DFT results

Task: estimate the r²SCAN with spin–orbit coupling result for YMnRhSi$_{2}$ (yttrium manganese rhodium silicide) (No. 119).
Answer: magnetocrystalline anisotropy K 0.035 MJ/m³ and anisotropy energy E$_{ani}$ 0.018 meV per magnetic atom

Task: estimate the r²SCAN with spin–orbit coupling result for Hf$_{6}$FeGe$_{2}$ (hafnium iron germanide) (No. 189).
Answer: magnetocrystalline anisotropy K 1.91 MJ/m³ and anisotropy energy E$_{ani}$ 2.0 meV per magnetic atom

Q: What does r²SCAN with spin–orbit coupling give for intermetallic V$_{6}$FePt (No. 38)?
A: The magnetocrystalline anisotropy K is 0.60 MJ/m³ and the anisotropy energy E$_{ani}$ is 0.067 meV per magnetic atom.

Q: What does r²SCAN with spin–orbit coupling give for intermetallic TaFePd$_{14}$ (No. 123)?
A: The magnetocrystalline anisotropy K is -0.42 MJ/m³ and the anisotropy energy E$_{ani}$ is -0.62 meV per magnetic atom.

Task: estimate the r²SCAN with spin–orbit coupling result for La$_{2}$FeZnN (lanthanum iron zinc nitride) (No. 123).
Answer: magnetocrystalline anisotropy K 0.037 MJ/m³ and anisotropy energy E$_{ani}$ 0.024 meV per magnetic atom

Task: estimate the r²SCAN with spin–orbit coupling result for V$_{3}$Se$_{4}$ (vanadium selenide) (No. 12).
Answer: magnetocrystalline anisotropy K 0.33 MJ/m³ and anisotropy energy E$_{ani}$ 0.093 meV per magnetic atom

Task: estimate the r²SCAN with spin–orbit coupling result for AgMnTe$_{2}$ (silver manganese telluride) (No. 11).
Answer: magnetocrystalline anisotropy K 2.29 MJ/m³, anisotropy energy E$_{ani}$ 1.5 meV per magnetic atom, anisotropy field 13 T, κ (magnetic hardness) 3.78 and BH_max limit 40 kJ/m³

Q: What does r²SCAN with spin–orbit coupling give for Fe$_{3}$IrP$_{8}$ (iron iridium phosphide) (No. 10)?
A: The magnetocrystalline anisotropy K is 0.013 MJ/m³ and the anisotropy energy E$_{ani}$ is 0.0066 meV per magnetic atom.

Q: What does r²SCAN with spin–orbit coupling give for FeCu4 (R-3m)?
A: The magnetocrystalline anisotropy K is 0.27 MJ/m³ and the anisotropy energy E$_{ani}$ is 0.096 meV per magnetic atom.

Q: What does r²SCAN with spin–orbit coupling give for intermetallic FePt$_{9}$Al$_{2}$ (No. 123)?
A: The magnetocrystalline anisotropy K is 0.75 MJ/m³ and the anisotropy energy E$_{ani}$ is 0.82 meV per magnetic atom.

Task: estimate the r²SCAN with spin–orbit coupling result for CsCrW$_{2}$O$_{8}$ (cesium chromium tungsten oxide) (No. 164).
Answer: magnetocrystalline anisotropy K 0.29 MJ/m³ and anisotropy energy E$_{ani}$ 0.42 meV per magnetic atom

Task: estimate the r²SCAN with spin–orbit coupling result for intermetallic FeCoRhIr (No. 47).
Answer: magnetocrystalline anisotropy K 2.68 MJ/m³ and anisotropy energy E$_{ani}$ 0.43 meV per magnetic atom

Task: estimate the r²SCAN with spin–orbit coupling result for CoCu7 (Fm-3m).
Answer: magnetocrystalline anisotropy K 0.10 MJ/m³ and anisotropy energy E$_{ani}$ 0.059 meV per magnetic atom

Q: What does r²SCAN with spin–orbit coupling give for VWFe2 (P4/mmm)?
A: The magnetocrystalline anisotropy K is 0.46 MJ/m³, the anisotropy energy E$_{ani}$ is 0.051 meV per magnetic atom, the anisotropy field is 1.7 T, the κ (magnetic hardness) is 1.08 and the BH_max limit is 99 kJ/m³.

Q: What does r²SCAN with spin–orbit coupling give for intermetallic MnNi$_{2}$ (No. 63)?
A: The magnetocrystalline anisotropy K is 0.34 MJ/m³, the anisotropy energy E$_{ani}$ is 0.024 meV per magnetic atom, the anisotropy field is 0.51 T, the κ (magnetic hardness) is 0.39 and the BH_max limit is 472 kJ/m³.

Q: What does r²SCAN with spin–orbit coupling give for RhPt2Cu (R-3m)?
A: The magnetocrystalline anisotropy K is 1.71 MJ/m³ and the anisotropy energy E$_{ani}$ is 0.60 meV per magnetic atom.

Q: What does r²SCAN with spin–orbit coupling give for CaCo (R-3m)?
A: The magnetocrystalline anisotropy K is -0.39 MJ/m³ and the anisotropy energy E$_{ani}$ is -0.12 meV per magnetic atom.

Q: What does r²SCAN with spin–orbit coupling give for intermetallic FeRh$_{4}$ZnAl$_{2}$ (No. 123)?
A: The magnetocrystalline anisotropy K is 0.13 MJ/m³.

Q: What does r²SCAN with spin–orbit coupling give for intermetallic Ta$_{3}$MnRu$_{4}$ (No. 47)?
A: The magnetocrystalline anisotropy K is 0.37 MJ/m³ and the anisotropy energy E$_{ani}$ is 0.28 meV per magnetic atom.

Task: estimate the r²SCAN with spin–orbit coupling result for Mn$_{5}$Ru$_{6}$Ge (manganese ruthenium germanide) (No. 65).
Answer: magnetocrystalline anisotropy K 0.030 MJ/m³ and anisotropy energy E$_{ani}$ 0.0061 meV per magnetic atom

Q: What does r²SCAN with spin–orbit coupling give for intermetallic NbV$_{4}$Ga (No. 65)?
A: The magnetocrystalline anisotropy K is 0.043 MJ/m³ and the anisotropy energy E$_{ani}$ is 0.0059 meV per magnetic atom.

Task: estimate the r²SCAN with spin–orbit coupling result for ScCrBr6 (P-31c).
Answer: magnetocrystalline anisotropy K -0.0037 MJ/m³ and anisotropy energy E$_{ani}$ -0.0052 meV per magnetic atom

Q: What does r²SCAN with spin–orbit coupling give for ScZrFeCo (P4mm)?
A: The magnetocrystalline anisotropy K is -0.32 MJ/m³ and the anisotropy energy E$_{ani}$ is -0.063 meV per magnetic atom.

Q: What does r²SCAN with spin–orbit coupling give for intermetallic CrPd$_{5}$Bi (No. 123)?
A: The magnetocrystalline anisotropy K is -1.71 MJ/m³ and the anisotropy energy E$_{ani}$ is -1.3 meV per magnetic atom.

Q: What does r²SCAN with spin–orbit coupling give for Fe$_{5}$Si (iron silicide) (No. 164)?
A: The magnetocrystalline anisotropy K is 1.19 MJ/m³, the anisotropy energy E$_{ani}$ is 0.10 meV per magnetic atom, the anisotropy field is 1.4 T, the κ (magnetic hardness) is 0.58 and the BH_max limit is 871 kJ/m³.

Task: estimate the r²SCAN with spin–orbit coupling result for SrCo$_{2}$P$_{2}$N (No. 139).
Answer: magnetocrystalline anisotropy K -0.026 MJ/m³ and anisotropy energy E$_{ani}$ -0.0064 meV per magnetic atom

Task: estimate the r²SCAN with spin–orbit coupling result for intermetallic CoIrPt$_{6}$ (No. 139).
Answer: magnetocrystalline anisotropy K 0.032 MJ/m³ and anisotropy energy E$_{ani}$ 0.023 meV per magnetic atom

Q: What does r²SCAN with spin–orbit coupling give for V3Cr3Mn2 (Pmmm)?
A: The magnetocrystalline anisotropy K is 0.018 MJ/m³ and the anisotropy energy E$_{ani}$ is 0.0015 meV per magnetic atom.

Task: estimate the r²SCAN with spin–orbit coupling result for FeRh3Pt12 (P4/mmm).
Answer: magnetocrystalline anisotropy K 0.070 MJ/m³ and anisotropy energy E$_{ani}$ 0.10 meV per magnetic atom

Task: estimate the r²SCAN with spin–orbit coupling result for intermetallic Zr$_{2}$Co$_{3}$Sn$_{2}$ (No. 160).
Answer: magnetocrystalline anisotropy K 0.066 MJ/m³ and anisotropy energy E$_{ani}$ 0.016 meV per magnetic atom

Task: estimate the r²SCAN with spin–orbit coupling result for TaNbMnB$_{4}$ (tantalum niobium manganese boride) (No. 44).
Answer: magnetocrystalline anisotropy K 0.024 MJ/m³ and anisotropy energy E$_{ani}$ 0.010 meV per magnetic atom

Task: estimate the r²SCAN with spin–orbit coupling result for Ti$_{2}$Co$_{3}$Si$_{2}$ (titanium cobalt silicide) (No. 160).
Answer: magnetocrystalline anisotropy K 0.068 MJ/m³ and anisotropy energy E$_{ani}$ 0.037 meV per magnetic atom